Within DFT (r2SCAN), Pb5Sn2Se7 (Immm) (Immm order with 29% unlike pairs) is found to have a density of 7.500 g/cm^3, a mean distance to the closest neighbouring atom of 3.045 Å, a cell length a of 4.336 Å, a b of 6.138 Å and a cell length c of 30.38 Å.
CaScZn2Ge2 (P-3m1) was studied in DFT (r2SCAN), where its E_f equals -0.59 eV atom⁻¹.
Mg4Nb2O9 (P3) was studied in MACE-MPA-0 (machine-learned potential), where its configurational energy (P-3c1 ordering taken as zero) equals 92.11 meV/atom.
Within DFT-PBEsol, AgPbSeF (P4/nmm) is found to have a B0 of 67 GPa.
Within DFT (r2SCAN), Sn3Cd4S3Se4 (R3m) (with the lattice vectors of Sn3Ge4S3Se4) is found to have a N(E) within ~0.4 eV of EF of 0.073 states/eV per atom.
Within vdW-DF-C09, LuAuO2 (R-3m) is found to have a min. optical phonon freq. at Γ (imag. as negative) of 73.46 1/cm.
CsCl-type CoSi (Pm-3m) (-1.5% biaxial strain in the (001) plane) was studied in DFT (LDA), where its calculated band gap equals 0.00 eV.
Mg3Y3PtCu2 (P-62m) (at 2 GPa) was studied in MS2, where its calculated band gap equals 0.00 eV.
Within PET-OMat-S (machine-learned potential), MnMoP2 (P63/mmc) is found to have a Voigt–Reuss–Hill shear modulus of 107.9 GPa, a modulus of elasticity (Hill average) of 266.4 GPa, a c11 of 232.9 GPa, a c12 of 77.47 GPa, a c13 of 148.4 GPa and a c33 of 406.7 GPa.
Mn4FeGe (Cmmm) was studied in MACE-MPA-0 (machine-learned potential), where its E_f equals -0.08 eV atom⁻¹.
Within HSE06+D3, ordered W0.25Mo0.75Se2 (P-6m2) (ε_biax = -3% in the (0001) plane, all other strains zero) is found to have a calculated band gap of 1.39 eV.
Ir3RuS8 (R-3) was studied in MS0 (remark: doubtful: it includes the strain energy of another functional's geometry), where its E_f equals -0.26 eV atom⁻¹.